Crystal & Space group & System & Method & Remark & Result \\
\hline
ScMoV4 & F-43m & - & WC & doubtful: the average over energy may be far from the value at the Fermi level itself, and can even change the other way & DOS near EF (about ±0.2 eV) 1.884 states/eV per atom \\
CaMgZn2Al & I-4m2 & -1.5% biaxial strain parallel to (001) & r2SCAN+D3(BJ)-ATM & - & DOS near EF (about ±0.2 eV) 0.466 states/eV per atom; average in-plane stress (tensile positive) -1.406 GPa \\
AuMgBi & P3m1 & - & GGA-PBEsol & - & DOS near EF (about ±0.2 eV) 0.380 states/eV per atom; average electron speed at the Fermi level 8.350 10⁵ m/s; arithmetic mean of the Voigt and Reuss shear moduli 8.21 GPa; polycrystalline Young's modulus (Hill) 23.29 GPa; c11 80.26 GPa; c12 35.71 GPa \\
RuRhZnSn & F-43m & - & GGA-PBEsol & - & DOS near EF (about ±0.2 eV) 0.301 states/eV per atom; average electron speed at the Fermi level 7.498 10⁵ m/s \\
Ni4GaAl3 & P4/mmm & - & r²SCAN & - & DOS near EF (about ±0.2 eV) 0.422 states/eV per atom \\
CaLaMg4 & Immm & - & GGA-PBEsol & - & DOS near EF (about ±0.2 eV) 0.944 states/eV per atom; arithmetic mean of the Voigt and Reuss shear moduli 15.70 GPa; polycrystalline Young's modulus (Hill) 40.14 GPa; Voigt-Reuss-Hill Poisson ratio ν_VRH 0.279; speed of sound (longitudinal, polycrystalline) 4.330 km/s; isotropic aggregate VS 2.398 km/s \\
cubic Laves phase YbCo2 & - & +3% biaxial strain parallel to (001) & PBEsol+SOC & 4f moments left out & DOS near EF (about ±0.2 eV) 1.304 states/eV per atom; largest single-site spin moment (m_max) 1.376 Bohr magnetons; magnitude of the largest atomic orbital magnetic moment 0.107 Bohr magnetons \\
Zr2P2O & C2/m & -1% biaxial strain parallel to (100) & r²SCAN & - & DOS near EF (about ±0.2 eV) 0.148 states/eV per atom; E_strain 2.684 meV per atom; average in-plane stress (tensile positive) -2.305 GPa \\
W4GaC2As & P-6m2 & - & HSE & - & DOS near EF (about ±0.2 eV) 0.451 states/eV per atom \\
PtCu3 & R-3m & - & GGA-PBEsol & - & DOS near EF (about ±0.2 eV) 0.341 states/eV per atom; average electron speed at the Fermi level 8.520 10⁵ m/s \\
SrNiRuGe2 & I-4m2 & -3% biaxial strain parallel to (001) & GGA-PBEsol & - & DOS near EF (about ±0.2 eV) 0.364 states/eV per atom; E_strain 17.83 meV per atom; average in-plane stress (tensile positive) -5.165 GPa \\
Sn2S3Te & Pm & fixed W2S3Te cell & rVV10 & - & DOS near EF (about ±0.2 eV) 0.416 states/eV per atom \\
TaTiSi & P-62m & - & r²SCAN & - & DOS near EF (about ±0.2 eV) 0.764 states/eV per atom \\
HfGa2Al & I4/mmm & fixed TaGa2Al cell & r²SCAN & - & DOS near EF (about ±0.2 eV) 0.253 states/eV per atom; average electron speed at the Fermi level 7.772 10⁵ m/s; intraband plasma frequency ωp (isotropic average) 5.399 eV; ab-plane unscreened plasma frequency 5.464 eV; Drude plasma energy ħω_p along the c axis 5.268 eV; ρ0λ averaged over transport directions 14.69 10⁻¹⁶ Ω m² \\
TaCuNi & P63/mmc & - & HISS & - & DOS near EF (about ±0.2 eV) 0.498 states/eV per atom \\
Zr3CuZn2 & P4/mmm & - & WC & - & DOS near EF (about ±0.2 eV) 0.875 states/eV per atom \\
ZrNbCSi & P-3m1 & - & SG4 & - & DOS near EF (about ±0.2 eV) 0.373 states/eV per atom \\
SrLaPt2As2 & P-3m1 & - & SCAN & - & DOS near EF (about ±0.2 eV) 0.324 states/eV per atom \\
BaNiZn & P-6m2 & - & r2SCAN+rVV10 & - & DOS near EF (about ±0.2 eV) 0.487 states/eV per atom; average electron speed at the Fermi level 4.551 10⁵ m/s \\
TiRu7 & Fm-3m & - & GGA-PBEsol & doubtful & DOS near EF (about ±0.2 eV) 1.067 states/eV per atom \\
Hf2S & P63/mmc & -1.5% biaxial strain in the (0001) plane & GGA-PBEsol & doubtful & DOS near EF (about ±0.2 eV) 0.512 states/eV per atom \\
Ba2RuRhGe2 & P-4m2 & - & HSE & - & DOS near EF (about ±0.2 eV) 0.470 states/eV per atom \\
dinickel silicide & P4/nmm & - & r2SCAN+SOC & doubtful: the average over energy may be far from the value at the Fermi level itself, and can even change the other way & DOS near EF (about ±0.2 eV) 0.195 states/eV per atom \\
Hf2RhAu3 & P4mm & +1% uniaxial strain along [110], other dimensions held & TM & - & DOS near EF (about ±0.2 eV) 0.461 states/eV per atom; E_strain 1.725 meV per atom; uniaxial stress (+ tensile, − compressive) 3.273 GPa \\